Computed values

reaction Zn(C2H5)(acac)* → Zn(acac)* + C2H5* on Ir(111), acac: acetylacetonate by harmonic transition-state theory on optB88-vdW//rev-vdW-DF2 (remark: the same calculation in rev-vdW-DF2 missed its lab check on barriers) => decadic logarithm of the forward rate coefficient in s⁻¹ at 200 °C 13.0, decadic logarithm of the forward rate coefficient in s⁻¹ at 300 °C 13.1, decadic logarithm of the forward rate coefficient in s⁻¹ at 400 °C 13.1, log10 of the reverse rate coefficient in s⁻¹ per surface site at 300 °C, for unit coverages of the reacting species 10.3, log10 of the reactive sticking coefficient at 300 °C 0.0
surface reaction HCOO_ads → HCO_ads + O_ads on single-crystal Mo(111) by harmonic transition-state theory on r2SCAN+rVV10//rev-vdW-DF2 (remark: the same calculation in rev-vdW-DF2 missed its lab check on barriers) => decadic logarithm of the forward rate coefficient in s⁻¹ at 200 °C 4.6, decadic logarithm of the forward rate coefficient in s⁻¹ at 300 °C 6.0, decadic logarithm of the forward rate coefficient in s⁻¹ at 400 °C 7.0, log10 of the reverse rate coefficient in s⁻¹ per surface site at 300 °C, for unit coverages of the reacting species 2.4
the reaction CN* → C* + N* on Ru(0001) precovered with 3.9 CN per nm², 1.02 nm² cell by harmonic transition-state theory on rev-vdW-DF2 (remark: this method missed its lab check on clean surfaces' barriers) => decadic logarithm of the forward rate coefficient in s⁻¹ at 200 °C -3.0, decadic logarithm of the forward rate coefficient in s⁻¹ at 300 °C -0.3, decadic logarithm of the forward rate coefficient in s⁻¹ at 400 °C 1.6, log10 of the reverse rate coefficient in s⁻¹ per surface site at 300 °C, for unit coverages of the reacting species -4.0
conversion of adsorbed CH<sub>3</sub>C(O)O and adsorbed oxygen into adsorbed CH<sub>2</sub>C(O)O and adsorbed OH on Rh(211) by harmonic transition-state theory on optB88-vdW//rev-vdW-DF2 (remark: the same calculation in rev-vdW-DF2 missed its lab check on barriers) => log10 k<sub>fwd</sub> (s⁻¹ per site, unit coverages) at 200 °C -3.7, log10 k<sub>fwd</sub> (s⁻¹ per site, unit coverages) at 300 °C -1.0, log10 k<sub>fwd</sub> (s⁻¹ per site, unit coverages) at 400 °C 0.9, log10 of the reverse rate coefficient in s⁻¹ per surface site at 300 °C, for unit coverages of the reacting species 1.9